Formula & System & Theory & Remark & Result \\
\hline
clean (110) facet of W & tetrakis(tert-butoxo)hafnium adsorbed on a full inhibitor layer of pyridine (bound by pyridine → C5H4N* + ½ H2; 4.7 per nm²), 1.48 nm² cell & transition-state theory on r2SCAN+rVV10 & not checked against measurements; with estimated vibrations & Arrhenius activation energy of molecular desorption at 250 °C 0.83 eV; log₁₀ of the Arrhenius prefactor for desorption of the intact molecule, in s⁻¹, at 250 °C 20.8; lg(k$_{des}$/s⁻¹), molecular desorption, T = 150 °C 10.9; lg(k$_{des}$/s⁻¹), molecular desorption, T = 250 °C 12.9 \\
TiN(111), with a full layer of O in the places of the next N, and H on one O in three & butanal adsorbed, 0.93 nm² cell & transition-state theory on r2SCAN+rVV10 & not checked against measurements & Arrhenius activation energy of molecular desorption at 250 °C 0.68 eV; log₁₀ of the Arrhenius prefactor for desorption of the intact molecule, in s⁻¹, at 250 °C 17.3; lg(k$_{des}$/s⁻¹), molecular desorption, T = 150 °C 9.2; lg(k$_{des}$/s⁻¹), molecular desorption, T = 250 °C 10.7; lg(k$_{des}$/s⁻¹), molecular desorption, T = 350 °C 11.8; lg(k$_{des}$/s⁻¹), molecular desorption, T = 450 °C 12.5 \\
clean (0001) facet of Ru & bis(ethylcyclopentadienyl)ruthenium adsorbed on a full inhibitor layer of benzotriazole (bound by benzotriazole → C6H5N3*; 1.9 per nm²), 1.57 nm² cell & transition-state theory on optB88-vdW//r2SCAN+rVV10 & not checked against measurements; with estimated vibrations & Arrhenius activation energy of molecular desorption at 250 °C 1.11 eV; lg(k$_{des}$/s⁻¹), molecular desorption, T = 150 °C 5.0; lg(k$_{des}$/s⁻¹), molecular desorption, T = 250 °C 7.6; lg(k$_{des}$/s⁻¹), molecular desorption, T = 350 °C 9.3 \\
amorphous SiO$_{2}$ with a surface F density of 4.1 nm⁻² & Mo(CO)6 adsorbed, 1.45 nm² cell & transition-state theory on optB88-vdW//r2SCAN+rVV10 & not checked against measurements; one patch of a glass that a learned potential made; the slab has a lower form & Arrhenius activation energy of molecular desorption at 250 °C 0.72 eV; lg(k$_{des}$/s⁻¹), molecular desorption, T = 150 °C 8.6; lg(k$_{des}$/s⁻¹), molecular desorption, T = 250 °C 10.2; lg(k$_{des}$/s⁻¹), molecular desorption, T = 350 °C 11.3; lg(k$_{des}$/s⁻¹), molecular desorption, T = 450 °C 12.1 \\
amorphous Si3N4 with 4.3 NH2 and 4.3 NH per nm² & bis(ethylcyclopentadienyl)ruthenium adsorbed on a full inhibitor layer of 2,2,6,6-tetramethyl-3,5-heptanedione (enol) (bound by Hthd + NH2* → C11H19O2* + NH3; 1.7 per nm²), less one molecule per cell,, 1.16 nm² cell & transition-state theory on rev-vdW-DF2//r2SCAN+rVV10 & not checked against measurements; crowded by its periodic images; one patch of a glass that a learned potential made; the reference layer relaxed to a lower form; the slab has a lower form; with estimated vibrations & Arrhenius activation energy of molecular desorption at 250 °C 0.80 eV; lg(k$_{des}$/s⁻¹), molecular desorption, T = 150 °C 8.7; lg(k$_{des}$/s⁻¹), molecular desorption, T = 250 °C 10.6; lg(k$_{des}$/s⁻¹), molecular desorption, T = 350 °C 11.8 \\
non-crystalline TiO$_{2}$ with 4.1 surface OH groups per square nanometer & tricarbonyl(trimethylenemethane)ruthenium adsorbed on a full inhibitor layer of aniline (bound by aniline + OH* → C6H6N* + H2O; 2.7 per nm²), 1.46 nm² cell & transition-state theory on HSE06-D3(BJ)//r2SCAN+rVV10 & not checked against measurements; one patch of a glass that a learned potential made; with estimated vibrations & Arrhenius activation energy of molecular desorption at 250 °C 0.86 eV; lg(k$_{des}$/s⁻¹), molecular desorption, T = 150 °C 7.3; lg(k$_{des}$/s⁻¹), molecular desorption, T = 250 °C 9.3; lg(k$_{des}$/s⁻¹), molecular desorption, T = 350 °C 10.6 \\
non-crystalline Al$_{2}$O$_{3}$ with 7.2 surface OH groups per square nanometer & MoCl5 adsorbed on a full inhibitor layer of benzenethiol (bound by PhSH + OH* → C6H5S* + H2O; 2.7 per nm²), 1.11 nm² cell & transition-state theory on rev-vdW-DF2//r2SCAN+rVV10 & not checked against measurements; one patch of a glass that a learned potential made; the slab has a lower form; with estimated vibrations & Arrhenius activation energy of molecular desorption at 400 °C 1.39 eV; lg(k$_{des}$/s⁻¹), molecular desorption, T = 250 °C 6.0; lg(k$_{des}$/s⁻¹), molecular desorption, T = 400 °C 9.0; lg(k$_{des}$/s⁻¹), molecular desorption, T = 550 °C 10.9 \\
clean (111) facet of Pt & tetrakis(dimethylamido)hafnium adsorbed on a full inhibitor layer of aniline (bound by aniline → aniline*; 1.8 per nm²), 1.67 nm² cell & transition-state theory on r2SCAN+rVV10 & not checked against measurements; with estimated vibrations & Arrhenius activation energy of molecular desorption at 250 °C 1.28 eV; log₁₀ of the Arrhenius prefactor for desorption of the intact molecule, in s⁻¹, at 250 °C 23.0; lg(k$_{des}$/s⁻¹), molecular desorption, T = 150 °C 7.7; lg(k$_{des}$/s⁻¹), molecular desorption, T = 250 °C 10.6; lg(k$_{des}$/s⁻¹), molecular desorption, T = 350 °C 12.6 \\
amorphous HfO2 with 6.7 F per nm² & RuO4 adsorbed, 1.19 nm² cell & transition-state theory on rev-vdW-DF2//r2SCAN+rVV10 & not checked against measurements; one patch of a glass that a learned potential made; the slab has a lower form & Arrhenius activation energy of molecular desorption at 250 °C 0.65 eV; lg(k$_{des}$/s⁻¹), molecular desorption, T = 150 °C 8.1; lg(k$_{des}$/s⁻¹), molecular desorption, T = 250 °C 9.6; lg(k$_{des}$/s⁻¹), molecular desorption, T = 350 °C 10.6; lg(k$_{des}$/s⁻¹), molecular desorption, T = 450 °C 11.3 \\
bare Cu(111) & tricarbonyl(trimethylenemethane)ruthenium adsorbed on a full inhibitor layer of 1,3-dimethylimidazol-2-ylidene (bound by IMe → C5H7N2* + ½ H2; 3.4 per nm²), less one molecule per cell,, 1.48 nm² cell & transition-state theory on r2SCAN+rVV10 & not checked against measurements; with estimated vibrations & Arrhenius activation energy of molecular desorption at 250 °C 0.47 eV; log₁₀ of the Arrhenius prefactor for desorption of the intact molecule, in s⁻¹, at 250 °C 17.6; lg(k$_{des}$/s⁻¹), molecular desorption, T = 150 °C 11.9; lg(k$_{des}$/s⁻¹), molecular desorption, T = 250 °C 13.0 \\
clean (110) facet of Mo & MoO2Br2 adsorbed on a full inhibitor layer of (dimethylamino)trimethylsilane (bound by SiMe3(NMe2) → SiC5H14N* + ½ H2; 2.0 per nm²), 1.54 nm² cell & transition-state theory on optB88-vdW//r2SCAN+rVV10 & not checked against measurements; the inhibitors move aside, over an unknown barrier; with estimated vibrations & Arrhenius activation energy of molecular desorption at 400 °C 4.39 eV; lg(k$_{des}$/s⁻¹), molecular desorption, T = 250 °C -24.1; lg(k$_{des}$/s⁻¹), molecular desorption, T = 400 °C -14.7; lg(k$_{des}$/s⁻¹), molecular desorption, T = 550 °C -8.7 \\
bare WC(0001), ending in W & MoCl5 adsorbed on a full inhibitor layer of aniline (bound by aniline → C6H6N* + ½ H2; 3.4 per nm²), less one molecule per cell,, 0.88 nm² cell & transition-state theory on optB88-vdW//r2SCAN+rVV10 & not checked against measurements; with estimated vibrations & Arrhenius activation energy of molecular desorption at 400 °C 3.45 eV; lg(k$_{des}$/s⁻¹), molecular desorption, T = 250 °C -14.3; lg(k$_{des}$/s⁻¹), molecular desorption, T = 400 °C -6.8; lg(k$_{des}$/s⁻¹), molecular desorption, T = 550 °C -2.1 \\